Computed values

Compound & Symmetry & Case & Functional & Calculated largest spacing between adjacent energy levels near the Fermi level [eV] & Calculated HOMO-LUMO gap [eV] \\
\hline
beta-CaB2H8 & #84 & Ba-on-Ca substitution, 1 in every 4 substituted & OFR2 & 5.303 & 5.303 \\